Task: estimate the TASK result for an O vacancy with added S near the interface of amorphous Al2O3 on amorphous InGa3Zn2O8 (0.3 Å into the amorphous InGa3Zn2O8 from interface 1) (remark: one site in one model; shallow levels aren't counted; the passivant doesn't stay bonded at the defect; includes a wider rearrangement of the stack; a more oxidized form may be more stable; a charge that is stable in HSE06 wasn't tried in r2SCAN; its depth differs with its charge).
Answer: q(E$_{F}$ = E$_{VBM}$), a-InGa$_{3}$Zn$_{2}$O$_{8}$ 6 e

Q: What does TASK give for near-interfacial O_i defect in an a-HfO$_{2}$/a-InGa$_{3}$Zn$_{2}$O$_{8}$ stack (1.0 Å from interface 2 inside amorphous InGa$_{3}$Zn$_{2}$O$_{8}$, coordinated by 1 Hf + 1 In + 2 O in the +2 charge state and by 2 Hf + 1 In in the -2 state) (remark: one site in one model; shallow levels aren't counted; the defect moves or rebonds away from this site)?
A: The q(E$_{F}$ = E$_{VBM}$), a-InGa$_{3}$Zn$_{2}$O$_{8}$ is 1 e and the q at E$_{F}$ = E$_{CBM}$ of amorphous InGa$_{3}$Zn$_{2}$O$_{8}$ is -2 e.